Computed values

At the r2SCAN, of the electrons alone, at long wavelengths level, Ba2CuO2Cl (R3m) shows a refraction index of 1.889 and a birefringence δ of 0.097.
According to r2SCAN+rVV10, AlHO2 (R3m, rhombohedral) has a mass per unit volume of 3.19 g cm⁻³, an E_compound − E_competing phases of 28 meV/atom and an atomization energy per atom of 5.47 eV atom⁻¹. Experiment gives AlHO2 (phase not stated) a density of 3.014 g/cm³.
According to r2SCAN meta-GGA, LaO4SrTi (Cmcm, orthorhombic) has an energy of the lowest non-ferromagnetic order relative to the ferromagnetic state of -5.7 meV per magnetic atom.
According to a test of r2SCAN's magnetic order (no splitting calculated), NiTc2O8 (C2/c) has a mean altermagnetic spin-splitting energy calculated with the HSE06 hybrid functional of 0.000 eV.